First-principles data

Formula, Symmetry, Method, Formation energy per atom [eV per atom]
GeSiO4, F-43m, revPBE, -1.77